DFT results

DFT (PBEsol) gives a two-dimensional (2D) nanosheet of Pt2S3Se an ionization potential of 6.08 eV.
HLE17 gives the (100) surface of Y4ScAs5 (space group I4/m) (9.0 Å film) an ionization potential of 4.91 eV.
DFT (r2SCAN) predicts that the monoclinic Ga2Al2AsSb3 (010) surface (space group Cm) (d_slab = 8.5 Å) has an ionization potential of 5.03 eV.
hybrid DFT (HSE06) gives the orthorhombic HfTiSe4 (110) surface (space group Imma) (d_slab = 12.9 Å) an ionization potential of 5.86 eV.
DFT (PBEsol) predicts that the tetragonal NaAlH4 (101) surface (space group I41/a) (d_slab = 4.5 Å) has an ionization potential of 6.45 eV.
vdW-DF3-opt1 gives the (001) surface of Ba2Si (space group Pnma) (10.0 Å film) an ionization potential of 2.31 eV.
vdW-DF-cx predicts that the tetragonal Ba2AgSbO6 (100) surface (space group I4/m) (d_slab = 11.2 Å) has an ionization potential of 5.36 eV.
r²SCAN+rVV10 gives the monoclinic KFeCl4 (001) surface (space group P21/c) (d_slab = 14.6 Å) an ionization potential of 7.68 eV.
hybrid DFT (HSE06) gives the monoclinic Cs2TiF4Cl2 (010) surface (space group C2/m) (d_slab = 10.3 Å) an ionization potential of 8.13 eV.
HISS predicts that a two-dimensional (2D) nanosheet of monoclinic SnGeSe2 (space group P21/m) (1 layer thick) has an ionization potential of 5.07 eV.
DFT (PBEsol) gives the ferroelectric orthorhombic HfO2 (110) surface (d_slab = 3.6 Å) an ionization potential of 6.39 eV.
LAK predicts that the rhombohedral NaInSe2 (11-20) surface (space group R-3m) (d_slab = 7.9 Å) has an ionization potential of 5.75 eV.